First-principles data

At the r2SCAN+rVV10 level, Rb2Sc2USe6 [C2/m] shows a number of electrons in occupied 4p states per Se atom of 4.7 and a centroid of the occupied Se 4p PDOS (E_VBM = 0) of -2.46 eV.
At the r2SCAN level, tetragonal Y2CuAl7 [P4mm] shows a number of electrons in occupied 4d states per Y atom of 2.2, a normalized first moment of the occupied Y 4d projected density of states about E_F of -2.54 eV, a number of electrons in occupied 3d states per Cu atom of 9.7, a normalized first moment of the occupied Cu 3d projected density of states about E_F of -4.23 eV, a number of electrons in occupied 3p states per Al atom of 2.3 and a normalized first moment of the occupied Al 3p projected density of states about E_F of -3.78 eV.
At the r2SCAN level, tetragonal Nb3Ru5B2 [P4/mbm] shows a number of electrons in occupied 4d states per Nb atom of 4.0, a normalized first moment of the occupied Nb 4d projected density of states about E_F of -3.13 eV, a number of electrons in occupied 4d states per Ru atom of 7.2, a normalized first moment of the occupied Ru 4d projected density of states about E_F of -3.33 eV, a number of electrons in occupied 2p states per B atom of 2.4 and a normalized first moment of the occupied B 2p projected density of states about E_F of -4.74 eV.
At the r2SCAN+rVV10 level, Rb3TlBr4 [I4/mmm] shows a number of electrons in occupied 4p states per Rb atom of 6.0, a centroid of the occupied Rb 4p PDOS (E_VBM = 0) of -9.66 eV, a number of electrons in occupied 6s states per Tl atom of 2.0, a centroid of the occupied Tl 6s PDOS (E_VBM = 0) of -3.67 eV, a number of electrons in occupied 6p states per Tl atom of 0.8 and a number of electrons in occupied 4p states per Br atom of 5.7.
According to r2SCAN, Li2WO4-I has a number of electrons in occupied 5d states per W atom of 3.2, a centroid of the occupied W 5d PDOS (E_VBM = 0) of -3.22 eV, a number of electrons in occupied 2p states per O atom of 4.9 and a centroid of the occupied O 2p PDOS (E_VBM = 0) of -1.65 eV.
According to r2SCAN, monoclinic BaMg6Al3 [P21/c] has a number of electrons in occupied 5p states per Ba atom of 6.0, a normalized first moment of the occupied Ba 5p projected density of states about E_F of -13.70 eV, a number of electrons in occupied 3p states per Al atom of 3.3 and a normalized first moment of the occupied Al 3p projected density of states about E_F of -2.52 eV.
At the r2SCAN+rVV10 level, triclinic C17H17FO2 [P-1] shows a number of electrons in occupied 2p states per F atom of 5.2 and a centroid of the occupied F 2p PDOS (E_VBM = 0) of -6.10 eV.
According to r2SCAN+rVV10, rhombohedral Eu2PBr [R-3m] has a number of electrons in occupied 5d states per Eu atom of 1.4, a normalized first moment of the occupied Eu 5d projected density of states about E_F of -3.57 eV, a number of electrons in occupied 4f states per Eu atom of 6.9, a normalized first moment of the occupied Eu 4f projected density of states about E_F of -0.27 eV, a number of electrons in occupied 3p states per P atom of 3.9 and a normalized first moment of the occupied P 3p projected density of states about E_F of -2.28 eV.